Simulation summary

According to DFT-r2SCAN, a (110)-oriented surface of NbW4 [I4/mmm, tetragonal] (film thickness 9.0 Å) has a work function of 4.73 eV.
According to DFT-PBE, a (100)-oriented surface of In3NAs2 [I-4m2, tetragonal] (film thickness 6.1 Å) has a work function of 4.55 eV.
At the DFT (LDA) level, the (100) surface of MoPtNi [Imm2] (4.0 Å film) shows a work function of 4.90 eV.
According to DFT (LDA), a (110)-oriented surface of FeGa [Pm-3m, cubic] (film thickness 10.2 Å) (remark: doubtful) has a work function of 4.78 eV.
At the optB88-vdW level, a (010)-oriented surface of IrCu2Al3 [Cmmm, orthorhombic] (film thickness 12.5 Å) shows a work function of 4.75 eV.
At the DFT-PBEsol level, a (11-20)-oriented surface of PtPb [P6_3/mmc, hexagonal] (film thickness 4.3 Å) shows a work function of 4.22 eV.
According to optB88-vdW, a (111)-oriented surface of bcc Fe (film thickness 5.6 Å) has a work function of 3.84 eV. Experimentally, it has a work function of 4.81 eV (bcc, single crystal, (111) face, photoemission).
According to DFT-PBEsol, a 2D slab of NbW3TeS3Se4 (remark: doubtful) has a work function of 5.58 eV.
According to DFT-PBEsol, the (100) surface of ThSbTe [P4/nmm] (10.9 Å film) has a work function of 3.82 eV.
According to DFT-PBE, a (001)-oriented surface of C49 ZrSi2 (film thickness 3.7 Å) has a work function of 4.18 eV. In the lab, ZrSi2 (Cmcm) shows a work function of 3.8 eV (298 K).
At the DFT-r2SCAN level, a (11-20)-oriented surface of tr6-CaSi2 (film thickness 7.8 Å) shows a work function of 3.59 eV.
According to DFT-r2SCAN, the (11-20) surface of ThPd2H2 [P6/mmm] (4.6 Å film) has a work function of 4.36 eV.